Simulation summary

| crystal | symmetry | functional | remark | net magnetic moment [μB per atom] |
|---|---|---|---|---|
| cubic Mn$_{3}$ZnCu$_{2}$O$_{8}$ | P4$_{3}$32, No. 212 | r2SCAN+rVV10 | - | 0.64 |
| tetragonal RuCs$_{3}$O$_{2}$ | P4$_{2}$/mnm, No. 136 | DFT (r2SCAN) | - | 0.50 |
| triclinic TaO$_{5}$N | P$\bar{1}$, No. 2 | r2SCAN+rVV10 | - | 0.00 |
| monoclinic Zr$_{2}$Te$_{3}$F$_{2}$ | P2$_{1}$, No. 4 | r2SCAN+rVV10 | - | 0.00 |
| rhombohedral LaCaO$_{2}$ | R$\bar{3}$m, No. 166 | DFT (r2SCAN) | - | 0.00 |
| triclinic RuTlO$_{4}$ | P$\bar{1}$, No. 2 | r2SCAN+U | - | 0.00 |
| cubic MgCs$_{6}$Ge$_{6}$Si$_{2}$ | Pa$\bar{3}$, No. 205 | hybrid DFT (HSE06) | - | 0.00 |
| orthorhombic VTaTi$_{2}$N$_{6}$ | Pmn2$_{1}$, No. 31 | DFT (r2SCAN) | - | 0.00 |
| monoclinic ordered GeSe$_{0.5}$S$_{0.5}$ | P2$_{1}$/c, No. 14 | rev-vdW-DF2 | - | 0.00 |
| rhombohedral VTeF | R$\bar{3}$m, No. 166 | r2SCAN+rVV10 | - | 0.00 |
| Be3(BO3)(CO3)(OH) | P21 | hybrid DFT (HSE06) | - | 0.00 |
| NiS | F-43m | r2SCAN+rVV10 | - | 0.00 |
| Ba2MgMn3N4 | P-6m2 | DFT (r2SCAN) | - | 0.00 |
| orthorhombic Sr$_{3}$O$_{2}$ | Fddd, No. 70 | DFT (r2SCAN) | - | 0.00 |
| Na15Sn4ReO18F2 | P-1, no. 2 | r2SCAN+rVV10 | - | 0.00 |
| orthorhombic RuNiNaO$_{4}$ | Pmc2$_{1}$, No. 26 | r2SCAN+U | - | 0.14 |
| tetragonal Zn$_{2}$OS | P4$_{1}$2$_{1}$2, No. 92 | r2SCAN+rVV10 | - | 0.00 |
| monoclinic Co$_{3}$Se$_{4}$ | C2/m, No. 12 | DFT (r2SCAN) | - | 0.00 |
| trigonal TiGa$_{2}$S$_{5}$ | P3m1, No. 156 | r2SCAN+rVV10 | - | 0.00 |
| monoclinic SnCoO$_{4}$ | P2/m, No. 10 | r2SCAN+U+rVV10 | - | 0.00 |
| tetragonal Fe$_{2}$SiO$_{3}$Se | I4/mmm, No. 139 | r2SCAN+rVV10 | - | 0.00 |
| orthorhombic SnCuRu$_{2}$ | Pma2, No. 28 | DFT (r2SCAN) | the magnetic order is undecided | 0.01 |
| trigonal MoV$_{2}$Se$_{6}$ | P$\bar{3}$m1, No. 164 | r2SCAN+rVV10 | the magnetic order is undecided | 0.00 |
| Li2Fe3N3 | P1 | DFT (r2SCAN) | - | 0.00 |
| rhombohedral SnZnSbAs | R3m, No. 160 | r2SCAN+rVV10 | - | 0.00 |
| monoclinic TiSbCO$_{5}$ | P2$_{1}$/c, No. 14 | r2SCAN+U+rVV10 | - | 0.00 |
| cubic AgAt | Fm$\bar{3}$m, No. 225 | r2SCAN+rVV10 | - | 0.00 |
| triclinic HgBaGe$_{2}$O$_{6}$ | P$\bar{1}$, No. 2 | DFT (r2SCAN) | - | 0.00 |
| monoclinic HfSbSiSe$_{6}$ | C2/m, No. 12 | HSE06+D3 | - | 0.00 |
| orthorhombic In$_{2}$SiSe$_{5}$ | Cmc2$_{1}$, No. 36 | r2SCAN+rVV10 | - | 0.00 |
| monoclinic Zn$_{2}$Gd$_{2}$O$_{5}$ | Pm, No. 6 | DFT (r2SCAN) | the magnetic order is undecided | 0.19 |
| tetragonal AlPt$_{2}$Mn$_{2}$ | I4/mmm, No. 139 | DFT (r2SCAN) | - | 0.00 |